With B2GP-PLYP-D3(BJ)//ωB97X-D3(BJ), we obtain for gaseous MoCpBr⁻ (doublet, anion of: bromo(cyclopentadienyl)molybdenum) an electronic energy of the sextet relative to the doublet of 0.48 eV.

With B2GP-PLYP-D3(BJ)//ωB97X-D3(BJ), we obtain for gaseous MnCl(CO)5⁺ (doublet, cation of: pentacarbonylchloromanganese) (remark: a ground state's spin is unsure) an electronic energy of the sextet relative to the doublet of 0.04 eV.

Calculations on gaseous MoCpMe⁻ (doublet, anion of: (cyclopentadienyl)(methyl)molybdenum) with B2GP-PLYP-D3(BJ)//ωB97X-D3(BJ) yield an electronic energy of the sextet relative to the doublet of 0.46 eV and a quartet–doublet electronic energy gap (EQ − ED) of 0.58 eV.